{"compound": "Mg2YAg", "space_group": "Cmcm", "system": "Hf substituting for Y, 1 in 8", "method": "HSE", "substitution energy E_sub [eV]": 1.57}
{"compound": "CoCu3Al6", "space_group": "P3m1", "system": "Zn-on-Al substitution (Zn_Al) (site 6 of 6), substitution level 1/18", "method": "r²SCAN", "substitution energy E_sub [eV]": 0.09}
{"compound": "SrCuCl4", "space_group": "I4/mcm", "method": "GGA-PBEsol", "reflectance at 589 nm [%]": 11.71, "589 nm refractive index": 1.915, "imaginary part of the refractive index at 589 nm": 0.422, "193 nm refractive index": 2.582, "imaginary part of the refractive index at 193 nm": 0.638}
{"compound": "MnGeS4", "space_group": "C2/m", "method": "HSE", "largest on-site spin moment [μ_B]": 3.380}
{"compound": "CdHg3S3Se", "space_group": "Amm2", "method": "PET-OMat-S+D3(BJ) (machine-learned potential)", "volume [Å3/atom]": 26.6}
{"compound": "AgCu", "space_group": "P4/mmm", "method": "HSE", "calculated bandgap energy [eV]": 0.00}
{"compound": "W3SeS", "space_group": "Cmcm", "method": "r2SCAN+rVV10", "mean separation ⟨d⟩ between selenium and its 4 closest neighbors [Å]": 2.626}
{"compound": "YInSe2", "space_group": "R-3m", "method": "r²SCAN", "calculated largest spacing between adjacent energy levels near the Fermi level [eV]": 1.039, "calculated electronic gap between occupied and empty levels [eV]": 1.039}